DFT results

Crystal & Space group & System & Theory & Density of states within about 0.4 eV of the Fermi level [states/eV per atom] \\
\hline
Zr$_{2}$Nb$_{2}$Pd & I4/mmm, no. 139 & Zr$_{Pd}^{0}$ center, supercell size: 25 atoms & HSE & 0.811 \\
V$_{3}$WAl$_{2}$C$_{2}$ & P3m1, no. 156 & Mo$_{V}$ center (site 3 of 3), 1 in every 12 substituted & TM & 0.564 \\